Simulation summary

| compound | symmetry | system | theory | mean atomic volume [Å³ per atom] |
|---|---|---|---|---|
| ScGe2SbTe5 | No. 156 | - | rev-vdW-DF2 | 29 |
| MnFe6Co | P4/mmm | P4/mmm order with 0% unlike pairs | MEAM (force field) | 12 |